Computed values

| compound | space group | case | functional | remark | formation enthalpy [eV] |
|---|---|---|---|---|---|
| ordered Mg₀.₅Cd₀.₅In₂O₄ | No. 216 | neutral Mg antisite on the In site, 28-atom cell, from the pure elements | GGA-PBEsol | - | -0.19 |
| MgO₃Zn₂ | No. 4 | neutral Zn vacancy (site 1 of 2), 24-atom cell, from the pure elements | PET-OMat-S (machine-learned potential) | - | 5.59 |
| In₃N₄Nb | No. 221 | neutral Nb antisite on the In site, 32-atom cell, from the pure elements | GGA-PBE | doubtful: it includes the strain energy of another functional's geometry | -3.53 |
| MoSSe₃Ta | No. 156 | neutral Se vacancy (site 1 of 3), 24-atom cell, from the pure elements | PBE+D3(BJ) | - | 3.31 |
| ordered ZnSi₀.₇₅Ge₀.₂₅N₂ | No. 1 | neutral Si vacancy (site 2 of 3), 32-atom cell, from the pure elements | LDA | doubtful: it includes the strain energy of another functional's geometry | 12.10 |
| SSe₅Ti₂Zr | No. 156 | neutral S vacancy, 36-atom cell, from the pure elements | PBE+D3(BJ) | - | 3.76 |
| BiSbTe₃ | - | neutral Bi antisite on the Te site (next to 3 Bi and 3 Sb) in a sheet, 20-atom cell, from the pure elements | PBE+D3(BJ) | doubtful: it includes the strain energy of another functional's geometry | 1.37 |
| CN₃Ti₄ | No. 123 | neutral interstitial C, 32-atom cell, from the pure elements | GGA-PBE | - | 5.39 |
| Heusler LiAg2In | Fm-3m | neutral In vacancy, 32-atom cell, from the pure elements | PET-MAD-S 1.6 (machine-learned potential) | - | 1.49 |
| Ge2Si3 | C2/m | neutral Ge vacancy (next to 4 Ge), 30-atom cell, Si-rich | r²SCAN | doubtful | 2.77 |
| Ge₃PbTe₄ | No. 8 | neutral Pb antisite on the Te site (site 2 of 3), 24-atom cell, from the pure elements | MACE-MPA-0 (machine-learned potential) | - | 1.42 |
| FLi | No. 225 | neutral interstitial F, 32-atom cell, Li-rich | PW91 | doubtful: it includes the strain energy of another functional's geometry | 8.37 |